Computed values

Within r2SCAN+rVV10//rev-vdW-DF2, the SiH3OH/Mo(321) adsorption system (remark: the same calculation in rev-vdW-DF2 missed its lab check on binding energies; some starts fell apart, so it may be short-lived) is found to have a harmonic Gibbs free energy of adsorption at 10 Pa and 200 °C of -1.42 eV, a harmonic Gibbs free energy of adsorption at 10 Pa and 300 °C of -1.14 eV and a harmonic Gibbs free energy of adsorption at 10 Pa and 400 °C of -0.87 eV.
POF3 adsorbed on Ru(0001) was studied in r2SCAN+rVV10//rev-vdW-DF2 (remark: the same calculation in rev-vdW-DF2 missed its lab check on binding energies; some starts fell apart, so it may be short-lived), where its harmonic Gibbs free energy of adsorption at 10 Pa and 200 °C equals 0.15 eV, its harmonic Gibbs free energy of adsorption at 10 Pa and 300 °C equals 0.40 eV and its harmonic Gibbs free energy of adsorption at 10 Pa and 400 °C equals 0.64 eV.
atomic Cl adsorbed on Si-terminated hexagonal MoSi2(10-11) was studied in rev-vdW-DF2 (remark: this method missed its lab check on binding energies), where its harmonic Gibbs free energy of adsorption at 10 Pa and 200 °C equals -2.58 eV, its harmonic Gibbs free energy of adsorption at 10 Pa and 300 °C equals -2.37 eV and its harmonic Gibbs free energy of adsorption at 10 Pa and 400 °C equals -2.16 eV.